DFT results

Within ωB97M-V//ωB97X-D3(BJ), the gas-phase dissociative electron attachment e⁻ + allyl → CH2=C=CH2 + H⁻ (parent molecule: allyl radical) (remark: not checked against measurements) is found to have a thermochemical threshold Eth(0 K) of 1.61 eV.

atomic O adsorbed on hydroxylated α-Al2O3(0001), with 5.1 terminal OH and 5.1 bridging OH per nm² (θ = 0.73 nm⁻²) was studied in RPBE-D3//r2SCAN+rVV10 (remark: not checked against measurements; a bond of the surface opens), where its adsorption energy, defined as E(adsorbate/surface) − E(surface) − E(free adsorbate) equals -1.78 eV and its adsorption energy referenced to half a gas-phase O₂ molecule equals 1.11 eV.

an isolated pair of neutral Cl and Ca atoms (lowest electronic state found, relative to the separate atoms) was studied in scalar-relativistic LDA (remark: not checked against measurements), where its pair potential V(r) at r = 0.45 Å equals 1041.8 eV, its pair potential V(r) at r = 0.5 Å equals 786.0 eV, its pair potential V(r) at r = 0.6 Å equals 478.3 eV, its pair potential V(r) at r = 0.7 Å equals 312.0 eV, its pair potential V(r) at r = 0.8 Å equals 201.5 eV and its pair potential V(r) at r = 0.9 Å equals 127.1 eV.

Within DFT (r2SCAN), diffusion of the Si self-interstitial along the (114)[1-10] symmetric tilt grain boundary in C11b WSi2 (remark: not checked against measurements) is found to have a segregation energy relative to the same defect in bulk WSi₂ (negative = favourable) of -4.26 eV.

Within ωB97M(2)//PBE0-D3(BJ), the gas-phase reaction BiH2(iBu) → BiH2 + iBu (remark: not checked against measurements) is found to have a bond dissociation enthalpy, ΔH_298 of 200.5 kJ/mol.

Within scalar-relativistic r2SCAN, an isolated system of one neutral carbon atom and one neutral scandium atom (lowest state found, V(r)/(Z_1Z_2e²/4πε_0r)) (remark: not checked against measurements) is found to have a Coulomb screening factor for atoms 0.1 Å apart of 0.514, a Coulomb screening factor for atoms 0.125 Å apart of 0.451, a Coulomb screening factor for atoms 0.15 Å apart of 0.400, a Coulomb screening factor for atoms 0.2 Å apart of 0.316, a Coulomb screening factor for atoms 0.25 Å apart of 0.249 and a Coulomb screening factor for atoms 0.3 Å apart of 0.198.

The reaction O-H* + Mo(MeCp)(CO)2(NO) → O-Mo(CO)2(NO)* + MeCpH (Mo(MeCp)(CO)2(NO) = dicarbonyl(methylcyclopentadienyl)(nitrosyl)molybdenum) on β-Si₃N₄(0001) with mixed OH/NH termination (6.0 and 6.0 groups per nm², respectively) (surface cell area 1.50 nm², p = 10 Pa) was studied in transition-state theory on HSE06-D3(BJ)//r2SCAN+rVV10 (remark: r2SCAN+rVV10 missed its lab check on sticking probabilities; a higher saddle may lie on the way; an unconfirmed saddle; the slab has a lower form), where its lg(r_net / s⁻¹) per site, competing pathways excluded, T = 150 °C equals -10.5, its lg(r_net / s⁻¹) per site, competing pathways excluded, T = 250 °C equals -8.8, its lg(r_net / s⁻¹) per site, competing pathways excluded, T = 350 °C equals -7.7 and its lg(r_net / s⁻¹) per site, competing pathways excluded, T = 450 °C equals -6.8.

the reaction Rh(hfac)(CO)2* + H* → Rh(CO)2* + Hhfac* on Rh(111) (Hhfac: hexafluoroacetylacetone (enol), hfac: hexafluoroacetylacetonate) was studied in rev-vdW-DF2 (remark: this method missed its lab check; the saddle is only one stage's, and another may be higher; DFT didn't follow the whole path), where its barrier height from the separately adsorbed reactants equals 1.27 eV.

Within r2SCAN ΔSCF on r2SCAN+rVV10 geometries, a surface Si atom (bonded to H and 3 Si; 0.3 Å below the adsorbate-free surface's top heavy atom) beside reacted SiH3(NiPr2) (split into C6H16NSi (on Si) and H (on Si)) on adsorbate-free Si(100) with buckled Si-Si dimers in a p(2×2) arrangement (θ = 0.85 nm⁻²) (remark: its lab check passed, but had no case like this; other products may be lower) is found to have a Si 2p3/2 binding energy (referenced to the vacuum level of the adsorbate-free surface, calibrated to one measured line) of 104.24 eV, a Si 2p3/2 CLS relative to the substrate component of 0.00 eV, a Si 2p3/2 CLS in the initial-state approximation, relative to the substrate peak of -0.16 eV and a final-state contribution to the Si 2p3/2 core-level shift relative to the substrate peak of 0.16 eV.

the gas-phase ion-pair formation e⁻ + BH(OEt) → B(OEt)⁺ + H⁻ + e⁻ was studied in PBE0-D3(BJ)//ωB97X-D3(BJ) (remark: not checked against measurements), where its thermochemical threshold Eth(0 K) equals 10.52 eV.

Within B2GP-PLYP-D3(BJ)//ωB97X-D3(BJ), the gas-phase ion-pair formation e⁻ + InH3(OMe2) → InH3⁻ + Me2O⁺ + e⁻ (remark: not checked against measurements) is found to have a thermochemical threshold Eth(0 K) of 9.96 eV.

the gas-phase reaction Ta(NtBu)(NEtMe)3 + H2O → Ta(NtBu)(NEtMe)2(OH) + HNEtMe was studied in transition-state theory on r2SCAN-D4//PBE0-D3(BJ) (remark: not checked against measurements; the reactants first form a complex; the barrier from the reactants' complex may be much higher), where its log10 of the pseudo-first-order rate constant in s⁻¹ at 100 Pa of co-reactant and 200 °C equals 3.3, its log10 of the pseudo-first-order rate constant in s⁻¹ at 100 Pa of co-reactant and 300 °C equals 3.0 and its log10 of the pseudo-first-order rate constant in s⁻¹ at 100 Pa of co-reactant and 400 °C equals 2.8.

A C atom (bonded to H, O and C, and to Ru of the surface) of intact adsorbed butanal on Ru(0001), with a quarter layer of O in hcp hollows (2×2) (coverage 0.99 per nm²) was studied in r2SCAN ΔSCF on r2SCAN+rVV10 geometries (remark: not checked against measurements), where its core-level C 1s binding-energy shift (relative to C bonded to H, O and C in gaseous butanal, after adding the adsorbate-free surface's work function) equals -3.95 eV, its initial-state part of the C 1s shift (relative to C bonded to H, O and C in gaseous butanal, after adding the adsorbate-free surface's work function) equals 0.06 eV and its final-state (screening) part of the C 1s shift (relative to C bonded to H, O and C in gaseous butanal, after adding the adsorbate-free surface's work function) equals -4.01 eV.

A Zn atom (bonded to 4 O; 2.87 Å from the defect) at an O vacancy (charge +2; the missing O was bonded to 4 Zn; nearest metals Zn at 2.1 Å, Zn at 2.4 Å, Zn at 2.5 Å, Zn at 2.9 Å and Ga at 3.0 Å) in a-Ga-Zn-O (cation ratio Ga:Zn = 1:2) was studied in HSE06 on r2SCAN geometries (remark: such values missed their lab check; a learned potential made the glass; includes a lasting rearrangement of the glass), where its zinc-67 quadrupolar coupling C_Q equals 21.5 MHz.

Arsenic incorporated on the zinc sublattice in rhombohedral GaInZnO₄ (R3m) (ordered structure, charge state +3, phonon-carrier scattering neglected, defect concentration 1×10²⁰ cm⁻³, directionally averaged) was studied in r2SCAN + T-matrix and Boltzmann transport (remark: this method missed its lab check on dopants that give free carriers; the defect's scattering is probably a little low; the real, disordered material conducts heat much less well), where its κL (300 K, defect IFC perturbation only) equals 16.8 W m⁻¹ K⁻¹.

Within r2SCAN+rVV10, the reaction H(g) → H(surface) on initially bare Cu(111), after adsorbing 4.6 H per nm² (0.66 nm² cell) (remark: this method missed its lab check) is found to have a mean reaction energy between zero coverage and this coverage of -2.70 eV.

Within ωB97M-V/SMD//B3LYP-D4 with 12 explicit outer waters, [Cu(C₂H₃N₃)₂(H₂O)₃]²⁺(aq) (square pyramidal, doublet, ligand bound by 2 ring N, protonated at ring N ×2; ligand, in any protonation state: 1,2,4-triazole) is found to have a sum of IAO charges on the outer-shell water molecules of 0.40 e.

a freestanding (100)-oriented rutile TiO₂ (P42/mnm) film 6 cation layers thick (2×2 cell, with 3 × (O replaced by 2 F) on each face per 54 Å² cell) was studied in one-shot HSE06 on r2SCAN+rVV10 orbitals and geometries (remark: not checked against measurements; one-shot gaps come out too wide in this compound; the k-mesh can miss a band edge), where its E_vac − E_CBM(bulk) averaged over both faces equals 5.33 eV.

A Ga atom (bonded to 4 O; 3.28 Å from the defect) at an O vacancy holding one H (charge -1; as H on metal; the missing O was bonded to 3 Ga; nearest metals Ga at 1.1 Å, Ga at 1.6 Å, Ga at 2.5 Å, Ga at 3.1 Å and Ga at 3.4 Å) in a-Ga₂O₃ was studied in LAK on r2SCAN geometries (remark: such values missed their lab check; a learned potential made the glass; metals trap two of the electrons, and in HSE06 such forms are almost never as stable as charge +1), where its quadrupole interaction constant C_Q of the ⁷¹Ga nucleus equals 23.1 MHz.

Within r2SCAN+rVV10, a free-standing (110) film of 7 cation layers cut from zinc blende (F-43m) GaN (pristine surface, indexed using lattice parameters 4.5, 4.5 and 4.5 Å) (remark: this method missed its lab check) is found to have a deviation of the cation interplanar spacing d_1,2 from its bulk value (planes indexed from the surface, averaged over the two film surfaces) of -15.7 %, a deviation of the cation interplanar spacing d_2,3 from its bulk value (planes indexed from the surface, averaged over the two film surfaces) of 3.7 % and a deviation of the cation interplanar spacing d_3,4 from its bulk value (planes indexed from the surface, averaged over the two film surfaces) of -0.9 %.

The etch step (*O)3SiCl + HF(g) + H2O(g) → (*O)2SiClF + *OH + H2O(g) (HF breaking the Si-O back bond, with H2O as the proton's relay) on (101) surface of α-cristobalite SiO₂ with a single-silanol density of 4.9 nm⁻² (1.63 nm² surface cell) was studied in HSE06-D3(BJ)//r2SCAN+rVV10 with a ωB97M-V cluster correction (remark: r2SCAN+rVV10 missed its lab check on barriers; a higher saddle may lie on the way; a lower path may exist), where its reaction barrier measured from the adsorbed initial state equals 1.60 eV, its transition-state energy relative to the separated reactants equals 0.34 eV and its reverse barrier height measured from the adsorbed product state equals 0.52 eV.

Within HISS, O at an interstitial site in amorphous In-Ga-Zn oxide (In:Ga:Zn = 2:3:1 at. ratio) (site with a peroxide configuration at q = 0, O–Ga and O–In bonds of 1.94 and 2.12 Å on one O and 2.00 and 2.61 Å on the other, respectively) (remark: a learned potential made the glass; not checked against measurements, and a related check on crystals missed; a single hole may be bound too weakly; one site in one model; includes a lasting rearrangement of the glass) is found to have a correlation energy U including structural relaxation of -0.85 eV.

the gas-phase abstraction WH2Cp2 + NH2 → WHCp2 + NH3 was studied in PW6B95-D3(BJ)//ωB97X-D3(BJ) (remark: the same calculation in ωB97M-V missed its lab check on activation energies; strong spin-orbit coupling is left out), where its activation enthalpy ΔH‡ at 298 K for the doublet pathway from isolated reactants equals -11.1 kJ/mol.

Within PBEsol + harmonic transition-state theory on rescaled r2SCAN geometries and vibrations, an extra F atom in amorphous TiN (mean over cells, no tunneling) (remark: not checked against measurements; a cell of the glass isn't fully settled; a most stable site has a host atom moved to another place, and a lower one may have been missed; for H in metallic glasses such barriers are mostly above the measured ones; a learned potential made the glass; may be off by several orders of magnitude) is found to have a log₁₀[D(25 °C)/(m²/s)] of -55.2, a log₁₀[D(100 °C)/(m²/s)] of -45.5 and a log₁₀[D(400 °C)/(m²/s)] of -28.3.

Within DFT (PBEsol), layered hexagonal phase of GaN containing strontium at 8.33% and titanium at 8.33% of the cation sites, constrained to stay flat (zero external stress, random alloy modelled by one Ga₄₀Sr₄Ti₄N₄₈ SQS) (remark: not checked against measurements) is found to have a lattice constant a of 3.406 angstrom and a c lattice parameter of 4.676 angstrom.

interstitial B at the Σ11 (113)[1-10] symmetric tilt grain boundary in fluorite CoSi2 (1.07 solutes per nm² of boundary) was studied in DFT (r2SCAN), where its nearest-neighbor B-Co distance (shortest) equals 2.04 angstrom, its nearest-neighbor B-Si distance (shortest) equals 2.10 angstrom and its dilation normal to the GB plane relative to the clean GB equals 0.06 angstrom.

Tricarbonyl(trimethylenemethane)ruthenium adsorbed on a full inhibitor layer of trimethoxy(propyl)silane (bound by Si(nPr)(OMe)3 → SiC6H15O3* + ½ H2; 1.8 per nm²), less one molecule per cell, on bare Pt(111) slab (1.67 nm² supercell) was studied in r2SCAN+rVV10 (remark: not checked against measurements), where its energy change on adsorption of the intact molecule (negative if bound) equals -3.73 eV.

Within ωB97M-V//r2SCAN+rVV10, the reaction Cl* + H* → HCl(g) (recombinative desorption) at an atom of a step's edge and a top atom bonded to it (Si-Cl and C-H) on H-covered 4H-SiC(0001̄) with bilayer steps, apart from the reacting sites (2.62 nm² surface cell) (remark: not checked against measurements) is found to have a reaction energy ΔEr to the isolated products of 4.06 eV, an energy of reaction to the adsorbed products (desorption not included) of 3.71 eV and an E_des of the gaseous product of 0.35 eV.

the gas-phase reaction Zr(NMe2)3(dmae) → Zr(NMe2)3 + dmae (dmae: 2-dimethylaminoethoxo) was studied in a collision-limit estimate on ωB97M(2)//PBE0-D3(BJ) (remark: not checked against measurements), where its upper-limit estimate of log10(k∞ / s⁻¹) at T = 200 °C equals -36.5, its upper-limit estimate of log10(k∞ / s⁻¹) at T = 300 °C equals -26.5 and its upper-limit estimate of log10(k∞ / s⁻¹) at T = 400 °C equals -19.4.

the gas-phase dissociation VO(OMe) → V(OMe) + O was studied in B2GP-PLYP-D3(BJ)//ωB97X-D3(BJ) (remark: not checked against measurements), where its bond dissociation energy at 0 K equals 6.70 eV.

thermal ALD of Mo on Mo(110) from MoCl5, then (CH3)3CNH2 (doses: 10 Pa for 2 s then 100 Pa for 10 s, with 5 s purges) was studied in a mean-field microkinetic model on RPBE//rev-vdW-DF2 (worse than guessing on published processes) (remark: this model missed its lab check; no growth of Mo, with solid MoCl2 favoured; that may be false, as this functional puts deposition too far uphill), where its net Mo growth per cycle at 100 °C equals 0.00 atoms/nm², its net Mo growth per cycle at 200 °C equals 0.00 atoms/nm² and its net Mo growth per cycle at 300 °C equals 0.00 atoms/nm².

Within scalar-relativistic r2SCAN, an isolated system of one neutral argon atom and one neutral zirconium atom (lowest state found, V(r)/(Z_1Z_2e²/4πε_0r)) (remark: not checked against measurements; r2SCAN's free Zr atom has a configuration that isn't the lowest in CCSD(T)) is found to have a Coulomb screening factor for atoms 1.6 Å apart of 0.00217, a Coulomb screening factor for atoms 1.8 Å apart of 0.00115, a Coulomb screening factor for atoms 2 Å apart of 0.000599, a Coulomb screening factor for atoms 2.2 Å apart of 0.000290, a Coulomb screening factor for atoms 2.4 Å apart of 0.000129 and a Coulomb screening factor for atoms 2.6 Å apart of 5.24e-05.